DFT results

Q: What does r2SCAN give for Y2MgPt4Si3 in P-4m2?
A: The per-atom electron population of the occupied Y(4d) states is 2.1, the normalized first moment of the occupied Y 4d projected density of states about EF is -2.83 eV, the per-atom electron population of the occupied Pt(5d) states is 9.0, the normalized first moment of the occupied Pt 5d projected density of states about EF is -4.24 eV, the per-atom electron population of the occupied Si(3p) states is 3.1 and the normalized first moment of the occupied Si 3p projected density of states about EF is -4.08 eV.